Calculated properties

AuPd2Mn (P4/mmm, no. 123), substitutional magnesium impurity at the manganese site (Mg_Mn), 25% Mg doping by HSE12 -> electronic density of states near the Fermi level (within about 0.4 eV) 0.221 states/eV per atom, spin polarization near the Fermi level -2.68 %, net spin magnetisation per cell 14.03 μ_B, highest spin magnetic moment among all atomic sites 4.587 μ_B
Pd2RuMg3Ge3 (P-62m, no. 189) by rSCAN -> electronic density of states near the Fermi level (within about 0.4 eV) 0.418 states/eV per atom
Cu5Pd2 (C2/m, no. 12) by SOGGA -> calculated band-gap energy 0.0 eV
epsilon-HFeO2(100), 8.3 Å slab by DFT-LDA (remark: doubtful: it includes the strain energy of another functional's geometry) -> specific surface energy 1.5 J m⁻² [expt.: HFeO2 (lepidocrocite (γ), Cmcm): mean surface energy = 0.62 J/m² (surface enthalpy, unhydrated surface)]
PdPt5 (P4/mmm, no. 123), substitutional lithium impurity at the palladium site (Li_Pd), 1 out of 4 by HSE -> energy of substitution -1.6 eV
CoRh8(100) (I4/mmm, no. 139), 8.0 Å slab by HSE (remark: not the ground state) -> electronic density of states near the Fermi level (within about 0.2 eV) 0.594 states/eV per atom, spin polarization near the Fermi level -49.11 %, highest spin magnetic moment among all atomic sites 2.370 μ_B
Zr2ZnC (Cmcm) by GGA-PBEsol -> calculated band-gap energy 0.0 eV
Pt5Mg2Sb (Pbam, no. 55), neutral magnesium on the antimony site (Mg_Sb), 32-site supercell by MS-B86bl -> electronic density of states near the Fermi level (within about 0.4 eV) 0.273 states/eV per atom
CoRhLaAs2 (P4/nmm, no. 129), substitutional gallium impurity at the arsenic site (Ga_As) (5-fold site), 12.5% Ga doping by PBEsol+DMFT -> maximum long-time d-shell magnetic moment in the paramagnetic phase 0.160 μ_B, maximum short-time (τ = 0) d-shell moment 1.388 μ_B
InPt2ScSr (I-4m2, no. 119), substitutional zirconium impurity at the scandium site (Zr_Sc), 1 out of 5 by TM (remark: doubtful: it includes the strain energy of another functional's geometry) -> energy of substitution 0.4 eV
RhPdZnGa, (110) film, about 8 Å thick, with Cd for the outermost Ga by SCAN+rVV10 (remark: doubtful) -> electronic density of states near the Fermi level (within about 0.2 eV) 0.429 states/eV per atom
MoVNb2(110) (F-43m, no. 216), 4.5 Å slab by HSE (remark: doubtful: it includes the strain energy of another functional's geometry) -> specific surface energy 2.5 J m⁻²
MnPbNa2Cl6 (R3, no. 146), neutral chlorine self-interstitial (Cl_i), 30-site supercell by MGGAC -> calculated largest energy gap near the Fermi level 1.764 eV, calculated occupied-unoccupied gap 0.517 eV
Ga3InTeSe3 (P1, no. 1), neutral vacant gallium site (Va_Ga) (site 5 of 6), 32-site supercell by rVV10 -> calculated largest energy gap near the Fermi level 0.332 eV, calculated occupied-unoccupied gap 0.000 eV
BaNiGe2 (R-3m) by MACE-MPA-0 (machine-learned potential) -> polycrystalline shear modulus in the Voigt-Reuss-Hill approximation 31.61 GPa, polycrystalline Young's modulus (Hill) 80.99 GPa, elastic stiffness c11 120.6 GPa, elastic stiffness c12 41.92 GPa, elastic stiffness c13 35.30 GPa, elastic stiffness c33 94.38 GPa
ZnSbI (Cmcm, no. 63) by PET-OMAD-S+D3(BJ) (machine-learned potential) (remark: without LO-TO splitting) -> top zone-centre optical mode 233 cm⁻¹
Ca2ZnNBi (P2_1/m, no. 11) by GGA-PBEsol -> cell volume per atom 22 Å^3/atom
SbTeCl (P3m1, no. 156), ultrathin sheet, 2 layers thick by LDA+SOC (remark: doubtful) -> E_vac − E_CBM 6.5 eV
B2 GaCo, substitutional tin impurity at the gallium site (Sn_Ga), 1 out of 16 by DFT-LDA -> electronic density of states near the Fermi level (within about 0.4 eV) 0.662 states/eV per atom, spin polarization near the Fermi level 1.52 %, net spin magnetisation per cell 0.718 μ_B, highest spin magnetic moment among all atomic sites 0.052 μ_B
Sc4RhNi2 (R-3m) by DFT-LDA -> electronic density of states near the Fermi level (within about 0.2 eV) 0.629 states/eV per atom
Al2NbTa2, (100) thin film, ≈14-Å-thick layer, indices in the ordered crystal's lattice basis by r²SCAN -> vacuum work function 4.4 eV
monoclinic VTe2 (C2/m, no. 12), ultrathin sheet, thickness 1 layer by HSE03 -> electronic density of states near the Fermi level (within about 0.2 eV) 0.371 states/eV per atom, spin polarization near the Fermi level 45.60 %, highest spin magnetic moment among all atomic sites 1.907 μ_B
Pd2CrV5 (P-4m2, no. 115) by SevenNet-0 (machine-learned potential) -> formation energy from the elements -0.1 eV/atom
WRuO4 (Cmmm), (010) surface, 10.3 Å film by r2SCAN+rVV10 -> vacuum work function 5.2 eV
Zn2CuPd3 (P4/mmm, no. 123), neutral vacant copper site (Va_Cu), 24-site supercell by GGA-PBEsol -> electronic density of states near the Fermi level (within about 0.4 eV) 0.282 states/eV per atom
HfBe2(11-20) (P6/mmm, no. 191), 5.6 Å slab by r²SCAN -> average nearest-neighbor distance 2.316 Å, height difference between the highest and lowest nuclei in the film 3.709 Å, shortest interatomic contact 2.155 Å
YSb4Te7 (P-3m1, no. 164) by vdW-DF3-opt2 -> electronic density of states near the Fermi level (within about 0.4 eV) 0.433 states/eV per atom
Al4Ga2N3As3 (P3m1, no. 156), neutral arsenic on the nitrogen site (As_N) (next to 4 Al), 36-site supercell by r²SCAN -> electronic density of states near the Fermi level (within about 0.4 eV) 0.061 states/eV per atom
Zr4S5SeTe2 (Pm), sheet, 2 layers by HSE06+D3(BJ) -> calculated band-gap energy 0.5 eV
Au (C2/m), (110) surface, 9.9 Å film by DFT-LDA -> electronic density of states near the Fermi level (within about 0.4 eV) 0.273 states/eV per atom
AlSc2Y (P4mm, no. 99) by GGA-PBEsol -> cell volume per atom 23 Å^3/atom
MnSrCs2Br6 (P-3m1, no. 164), neutral bromine self-interstitial (Br_i), vs. pure elements, 30 atoms/cell by r2SCAN+rVV10 (remark: doubtful: it includes the strain energy of another functional's geometry) -> formation energy E_f -0.3 eV